{"compound": "Cu(111) (clean surface)", "system": "surface Cu atom (bonded to 9 Cu, and to Br of the adsorbate; level with the adsorbate-free surface's top heavy atom; one of 4 alike) beside intact adsorbed ZrBr4, surface coverage 1.14 nm⁻²", "method": "r²SCAN on r²SCAN+rVV10 geometries", "ground-state QTAIM charge of Cu [e]": 0.06, "final-state Bader charge of Cu, including the core-hole charge [e]": 0.56}